Calculated properties

When Ga$_{3}$PAsSb [Cm] is calculated with PBE0@PBE, the computed band gap is 1.79 eV.
We ran HSE06 on the (001) surface of rutile TiO2 [P42/mnm] (8.9 Å film) and found that its computed band gap is 4.03 eV. In experiments on bulk TiO2 (rutile, P42/mnm), the band gap is 3.0 eV.
When Cs$_{2}$AgInBr$_{5}$Cl [I4mm] is calculated with HSE06, the computed band gap is 1.32 eV.
When the (100) facet of β-elemental mercury (13.3 Å film) is calculated with LDA, the computed band gap is 0.00 eV. As measured, bulk Hg (β, I4/mmm) has a band gap of 0 eV (a metal, no gap).
When HfSn$_{2}$Se$_{6}$ [C2/m] is calculated with optB88-vdW (remark: doubtful: the gap is so narrow that the bands may be crossed or inverted), the computed band gap is 0.02 eV.
We ran HSE06@PBE on 3R-WS2 [R3m] and found that its computed band gap is 1.37 eV. Experimentally, it has an optical gap of 2.07 eV (3R).
When CdPb$_{3}$O$_{4}$ [P4mm] is calculated with HSE06@PBE, the computed band gap is 2.39 eV.
We ran WC on Mg$_{2}$AgAu [P4/mmm] and found that its computed band gap is 0.00 eV.
We ran HSE06 on a (11-20) film of LiPt (about 8 Å thick) and found that its computed band gap is 0.00 eV.
We ran PBE0 on zinc-blende cadmium telluride and found that its computed band gap is 1.99 eV. When it is measured, the band gap is 1.56 eV (bulk).
When the (11$\bar{2}$0) facet of ordered Mg$_{0.5}$Zn$_{0.5}$O [P3m1] (6.5 Å film) is calculated with LDA, the computed band gap is 2.20 eV. Measurements on Mg0.5Zn0.5O (alloy) find a band gap of 4.5 eV (film, metastable solid solution).
We ran PBEsol+D3 on the (11$\bar{2}$0) facet of Ga$_{2}$NAs [R3m] (5.4 Å film) and found that its computed band gap is 0.31 eV.